interstitial H near the interface of Al2O3 on As-terminated In0.5Ga0.5As(001), 0.3 Å into the amorphous Al2O3 from interface 2, the lower As-terminated (001) face of In0.5Ga0.5As against Al2O3, bonded to 1 O at charge +1, bonded to 2 Al at charge -1 by TASK (remark: one site in one model; a metastable level in HSE06; includes a wider rearrangement of the stack; the H stays a proton, with its electrons on the stack's own atoms; the same calculation in HSE06 missed its lab check) -> E_t − E_v (+1/0), In0.5Ga0.5As 0.79 eV
adsorbed H2S on amorphous InGaZnO4 at an OH coverage of 6.9 groups per nm², not dissociated, surface concentration 0.86E14 cm-2 by r2SCAN+rVV10 (remark: one small patch, and a learned potential made the glass; the surface is metastable, as it has a lower form; at best metastable, as a reacted form is lower in r2SCAN+rVV10) -> min. d(H···O), H-bond with the adsorbed molecule's S-H as the donor 1.73 Å, maximum change in S–H bond length upon adsorption 0.046 Å
reaction AlH* → Al* + H* on Al-terminated θ-CuAl2(001) by harmonic transition-state theory on optB88-vdW//rev-vdW-DF2 (remark: the same calculation in rev-vdW-DF2 missed its lab check on barriers) -> base-10 logarithm of the forward reaction rate constant in s⁻¹ at 200 °C 9.1, base-10 logarithm of the forward reaction rate constant in s⁻¹ at 300 °C 9.8, base-10 logarithm of the forward reaction rate constant in s⁻¹ at 400 °C 10.4, log10 of the reverse rate constant in s⁻¹ at 300 °C, per site at unit coverages 9.6
cubic RuAl (Pm-3m), [100] compression with full transverse and shear relaxation by r²SCAN (remark: the structure may change to another form before the highest stress; past the first instability in r2SCAN) -> transverse strain perpendicular to the loading direction and to [010] at 30% compressive strain 19.5 %
amorphous In-Zn-O with In:Zn = 2:1, In atom (bonded to 4 O; to 5 O without the defect; 2.15 Å from the defect) at an O vacancy (charge 0; the missing O was bonded to 3 In and 1 Zn; nearest metals In at 1.7 Å, Zn at 1.8 Å, In at 2.2 Å, In at 3.0 Å and In at 3.3 Å) by LAK on r2SCAN geometries (remark: such values missed their lab check, which had only other elements; a learned potential made the glass; it may ionize in a larger cell) -> QCC C_Q for In-115 215 MHz
gaseous Ir(MeCp)2, name: bis(methylcyclopentadienyl)iridium by binary-encounter-Bethe (BEB) theory on Hartree-Fock orbitals with an ωB97M-V threshold (remark: not checked against measurements; Hartree-Fock's electronic state may differ from DFT's) -> total electron impact ionisation cross-section at 50 eV 32.5 Å², total electron impact ionisation cross-section at 70 eV 34.1 Å², total electron impact ionisation cross-section at 100 eV 33.0 Å², total electron impact ionisation cross-section at 200 eV 26.1 Å², total electron impact ionisation cross-section at 500 eV 15.3 Å², total electron impact ionisation cross-section at 1000 eV 9.28 Å²
anatase TiO2 (I4_1/amd), Mg substitutional on Ti complexed with an O vacancy, in the q = 0 charge state by r²SCAN (remark: such values missed their lab check) -> initial-state shift in O 1s core-electron binding energy (ΔCEBE) from its perfect-crystal value, for a single atom 4.1 Å from the defect center 0.51 eV
Zn (single atom) / free-standing 1L h-BN with divacancy, at its final position after adsorption by r2SCAN+rVV10 (remark: this method missed its lab check) -> d_⊥ from the sheet mid-plane 0.05 Å